Calculated properties

According to r2SCAN, the recoil ejection of GaCl from the surface of reconstructed OH-terminated amorphous InGaZnO4 surface with 1.7 HCl/nm² added (whole GaCl group kicked along the outward surface normal, 3 Ga–O bonds to the surface, group's Ga atom 1.71 Å below the topmost atom, 1.16 nm² cell, 0 K) (remark: a learned potential made the glass) has a mean Ga–O anchoring bond length, pre-kick of 1.86 angstrom, an intragroup Ga-Cl bond length before the kick of 2.18 angstrom, a sum of Bader charges over the group's atoms prior to recoil of 1.24 e, a q(Ga) of the kicked atom (Bader partitioning, before recoil) of 1.85 e and a pre-recoil average Bader net charge of the oxygen atoms bonded to it of -1.31 e.